## silicon, pair made of a substitutional N dopant and a substitutional Ge dopant (NSi–GeSi), charge -1, C3v symmetry, atom: the defect's N, with 3 Si as neighbours
DFT (r2SCAN) results
on-site force constant along the stiffest axis (all other atoms fixed): 19.9 eV/Å²
intermediate principal value of the onsite force-constant tensor Φii (all other atoms clamped): 19.2 eV/Å²
lowest eigenvalue of the single-atom Hessian (all other atoms frozen): 4.52 eV/Å²

## Ru monomer on W(110) with a quarter of the first-layer atoms replaced by Zr
transition-state theory on RPBE with r2SCAN+rVV10's prefactor results
remark: not checked against measurements; the added element's arrangement is assumed
Γ_hop per path in the easiest direction at 25 °C: 5.3e-17 s⁻¹
Γ_hop per path in the easiest direction at 100 °C: 3.2e-11 s⁻¹
Γ_hop per path in the easiest direction at 250 °C: 0.00012 s⁻¹
Γ_hop per path in the easiest direction at 400 °C: 0.54 s⁻¹

## zinc blende AlN with Zn on 12.5% of the cation sites and compensating vacancies on 4.17% of the N sites, stress-free, one quasi-random Al42Zn6N46 cell
r2SCAN+rVV10 results
cell volume divided by the number of cation sites: 21.38 Å^3

## perovskite SrTiO3 with 4 Sr replaced by Ca in a supercell of 8 formula units, one quasi-random cell, stress-free, space group Pmm2, pseudocubic axes a ≤ b ≤ c, single domain at 0 K and fixed strain
r2SCAN+rVV10 with PBEsol's Born charges and ε∞ results
remark: this method missed its lab check; the perovskite cell's tilts and polarity may come from its cation order; the cell is polar, so this may be a frozen ferroelectric's response; omits the quantum motion that keeps real SrTiO3 non-polar
ΔD/(ε0 ΔE) along b between E = ±1 MV/cm: 167
electric-field-induced polarisation in the b direction under 1 MV/cm: 14.70 μC cm⁻²
charged energy density for a b-axis field of 1 MV/cm: 6.21 J/cm³

## the gas-phase dissociative electron attachment e⁻ + In(OAc) → In⁻ + OAc
B2GP-PLYP-D3(BJ)//ωB97X-D3(BJ) results
remark: not checked against measurements; an atom's spin-orbit lowering may be too small
0 K thermochemical threshold energy: 4.16 eV

## tetragonal HfO2:Sc,P (P42/nmc, 9.38% Sc and 9.38% P relative to all cations), stress-free, Hf26Sc3P3O64 SQS supercell, one configuration
DFT-LDA results
remark: not checked against measurements; the tetragonal cell is distorted, and is tetragonal only on average; the cell is held, and may deform if free
ε∞ (mean): 4.93

## clean NiAl(110) slab, surface Al atom (bonded to 6 Ni and 2 Al, and to Cl of the adsorbate; 0.2 Å above the adsorbate-free surface's top heavy atom; one of 2 alike) beside intact adsorbed AlMeCl2, 1.08 nm⁻² coverage
r2SCAN ΔSCF on r2SCAN+rVV10 geometries results
remark: its lab check passed, but had no case like this; its calibration, in a metal, may not carry over
Al 2p3/2 binding energy (referenced to the Fermi level, calibrated to one measured line): 72.89 eV

## gaseous [In(SiH3)3]2
PBE0-D3(BJ) results
dipole moment: 1.36 D
highest occupied molecular orbital eigenvalue, ε_HOMO: -7.03 eV
calculated E_LUMO − E_HOMO: 5.21 eV
E_ZPVE: 383.2 kJ/mol
S°(298 K): 682 J/(mol K)
harmonic vibrational frequency of the most intense IR band: 832 cm⁻¹

## the aqueous cleavage of the B-F bond of [B(OH)3-F]⁻ by water (helped by HF), 3 further explicit waters, etchant at 1 mol/L, dissociative path
DLPNO-CCSD(T)/CBS//B3LYP-D4 plus ωB97M-V/SMD solvation results
remark: this method missed its lab check
free energy of the product complex with respect to the isolated reactants at 25 °C: 33.1 kJ/mol

## gas-phase formation of RhHCl2 and AlH2Cl from RhCl3 and AlH3 via ligand exchange
ωB97X-D3(BJ) results
Rh-H distance (new bond, first product): 1.51 Å
Mayer bond order of the new Rh-H bond in the first product: 0.94
q_Hirshfeld(Rh) in product 1: 0.44 e
distance between the newly bonded Al and Cl atoms in the second product: 2.10 Å
Mayer bond order between the newly bonded Al and Cl atoms in the second product: 1.18
Hirshfeld charge of the aluminum atom in the second product: 0.52 e

## In-Ga-Zn oxide (amorphous, 2:3:1 metal atomic ratio), Ga atom (bonded to 4 O; 2.54 Å from the defect) at interstitial H (charge -1; as a hydroxyl; nearest metals Ga at 2.5 Å, Ga at 2.6 Å, Ga at 2.6 Å, In at 2.9 Å and In at 2.9 Å)
LAK on r2SCAN geometries results
remark: such values missed their lab check; a learned potential made the glass; it may ionize in a larger cell; metals trap two of the electrons, and in HSE06 such forms are almost never as stable as charge +1
C_Q(⁷¹Ga): -29.8 MHz

## wurtzite ZnO with Mg on 16.7% of the cation sites, (0001) film at 0% biaxial strain, one quasi-random Zn40Mg8O48 cell, uniform polarization reversal through the layered hexagonal structure
DFT-LDA results
spontaneous polarization Ps (half the switched charge along c): 86.6 μC cm⁻²